First-principles data

compound & space group & system & functional & result & experimental value \\
\hline
MgCdCr4Se8 & F-43m & spins alternating (001) planes & DFT-PBEsol & volumetric mass density 5.398 g/cc; mean distance to the closest neighbouring atom 2.522 Å & - \\
rock-salt HfN & Fm3̄m, no. 225 & ε_biax = -1.2% in the (001) plane & DFT-PBEsol & volumetric mass density 14.40 g/cc; mean distance to the closest neighbouring atom 2.218 Å; min. N–1NN distance 2.218 Å; longest N bond length in the first coordination shell 2.255 Å; strain along the (001) plane normal 0.434 % & unstrained HfN (fcc, Fm-3m): density = 13.84 g/cm³ (theoretical density) \\